rutile TiO2 supercell (12 formula units) containing 1 oxygen vacancy and 2 Gd substituting for Ti, most stable ordering identified (P1), optimized at zero stress, undistorted rutile axes labeled so that a ≤ b / DFT-PBEsol (remark: not checked against measurements; the rutile cell is partly reconstructed; the rutile cell can't hold a distortion that may lower it; undoped rutile TiO2 comes out much too soft; includes local shifts around the defects) / average polar shift of Ti in the a direction 0.036 angstrom / avg. Ti polar shift ∥ b 0.057 angstrom / average polar shift of Ti in the c direction 0.015 angstrom
Zr-alloyed anatase TiO2 with 4 Zr on the Ti sublattice per 8 formula units, single quasirandom supercell with P21 symmetry at zero stress, a ≤ b along the ideal anatase axes / DFT (LDA) (remark: not checked against measurements; functionals disagree on how polar it is; includes local shifts around the defects) / average polar shift of Ti in the a direction 0.017 angstrom / avg. Ti polar shift ∥ b 0.017 angstrom / average polar shift of Ti in the c direction 0.000 angstrom / point-charge polarization with formal ionic charges 0.5 μC cm⁻²
perovskite-structured CdTiO3, stress-free, space group Pna21, pseudocubic axes a ≤ b ≤ c / r2SCAN+rVV10 (remark: not checked against measurements) / average polar shift of Ti in the a direction 0.000 angstrom / avg. Ti polar shift ∥ b 0.000 angstrom / average polar shift of Ti in the c direction 0.076 angstrom
perovskite-structured BaTiO3, relaxed to zero stress, R3m symmetry, referred to the pseudocubic cell with a ≤ b ≤ c / DFT-PBEsol (remark: not checked against measurements) / average polar shift of Ti in the a direction 0.101 angstrom / avg. Ti polar shift ∥ b 0.101 angstrom / average polar shift of Ti in the c direction 0.103 angstrom